Simulation summary

Compound & Symmetry & Theory & E$_{form}$ [eV/atom] \\
\hline
CsCl-type PdMg & Pm$\bar{3}$m & DFT-r2SCAN & -0.73 \\
BaSb2O6 & P-31m & DFT-r2SCAN & -2.15 \\